Computed values

Within PBEsol, V8Pt (I4/mmm) is found to have an elastic stiffness coefficient c33 of 297.2 GPa, an elastic stiffness coefficient c44 of 59.77 GPa, a VRH Poisson's ratio of 0.352, a longitudinal wave velocity of the polycrystalline aggregate of 6.042 km/s, an isotropic aggregate VS of 2.885 km/s and a Debye temperature from elastic constants of 409.8 K. Within PBEsol, Zn substituting for Pd (site 3 of 3) in PtPd5GeSi2 (Amm2) (1 in 20) is found to have a substitution energy of 0.62 eV. Within HSE12, a sheet of diarsenic trioxide is found to have a computed largest energy gap near the Fermi level of 5.471 eV and a computed HOMO-LUMO gap of 5.471 eV. Within AM05, a (010)-oriented ZrInSb2 surface (Amm2) (4.0 Å thick) is found to have a mean density of states in a window of roughly ±0.2 eV centred on EF of 0.929 states/eV per atom. A neutral vacancy on the Ba sublattice (V(Ba)) (site 1 of 2) in Ba2RhNi (R3m) (relative to the pure elements, supercell of 28 atoms) was studied in PBEsol, where its formation energy equals 2.47 eV. InAlSe3 (R3m) was studied in LDA, where its lowest optical-branch frequency at the BZ center (negative for an imaginary mode) equals 35.88 cm^-1. Within HSE06, a neutral H interstitial (H(i)) in BaPt2As2 (I4/mmm) (25-atom supercell) is found to have a mean density of states in a window of roughly ±0.4 eV centred on EF of 0.350 states/eV per atom. Hf4CuZn (P4/mcc) was studied in PBEsol, where its mean density of states in a window of roughly ±0.4 eV centred on EF equals 1.116 states/eV per atom. Within r2SCAN, Ta3V (Fm-3m) is found to have an average volume per atom of 17.0 A^3/atom. Within r2SCAN, a neutral As vacancy in CaAsN (P21/m) (48-atom cell, from the pure elements) is found to have a formation energy of 3.09 eV. Mg3ZnC4N8 (R-3m) was studied in PBEsol, where its compression modulus equals 107 GPa. A neutral Ni interstitial (Ni(i)) in BaIrNiAs2 (I-4m2) (relative to the pure elements, supercell of 25 atoms) was studied in MACE-MPA-0 (machine-learned potential), where its formation energy equals 1.28 eV. Within r2SCAN, a Co-for-Zn substitution (Co(Zn)) in ilmenite-type zinc metagermanate (R-3) (Co doping level: 25%) is found to have a computed largest energy gap near the Fermi level of 1.636 eV and a computed HOMO-LUMO gap of 1.636 eV. Within r2SCAN, a neutral Al interstitial (Al(i)) in LuAuAl (P31m) (relative to the pure elements, supercell of 27 atoms) is found to have a formation energy of 2.78 eV. A sheet of Mo2STe3 (C2/m) (3L) was studied in r2SCAN, where its computed lowest direct band-gap energy E_dir equals 1.088 eV. Within HSE06, a (10-10)-oriented Sc3ZnAl3Si2 surface (P-62m) (5.8 Å thick) is found to have a computed energy band gap of 0.00 eV. Within HISS, a neutral vacancy on the Au sublattice (V(Au)) in La2Ni3AuAs4 (P-4m2) (40-atom supercell) is found to have a mean density of states in a window of roughly ±0.4 eV centred on EF of 0.290 states/eV per atom. A P-for-Sn substitution (P(Sn)) in calcium orthostannate (Pbam) (1/4 substitution) was studied in PBEsol, where its substitution energy equals 1.25 eV. Within GW (G₀W₀@r2SCAN), a (0001)-oriented lithium arsenide surface (P63/mmc) (3.9 Å thick) is found to have a computed energy band gap of 2.64 eV. a (11-20)-oriented CdInSbSe surface (R3m) (9.0 Å thick) was studied in PET-OMat-S (machine-learned potential), where its surface energy per unit area equals 0.25 J m⁻². a (11-20)-oriented ScAu2AgGa2 surface (P-3m1) (8.9 Å thick) was studied in LDA (remark: doubtful: it includes the strain energy of another functional's geometry), where its surface energy per unit area equals 1.38 J m⁻². Sc2InSi2 (P4/mbm) was studied in SevenNet-l3i5 (machine-learned potential), where its polycrystalline shear modulus in the Voigt-Reuss-Hill approximation equals 34.07 GPa, its E_Hill equals 90.63 GPa, its elastic stiffness coefficient c11 equals 119.2 GPa, its elastic stiffness coefficient c12 equals 64.93 GPa, its elastic stiffness coefficient c13 equals 74.55 GPa and its elastic stiffness coefficient c33 equals 139.9 GPa. Within TASK, the (001) surface of wolframite-type FeVO4 (P2/c) (7.1 Å film) (remark: not the ground state) is found to have a net magnetic moment μ of 0.83 μB/atom. Within PBEsol, a (100)-oriented GaAl4As4Sb surface (I-4m2) (6.1 Å thick) (remark: doubtful) is found to have a vacuum work function of 4.82 eV.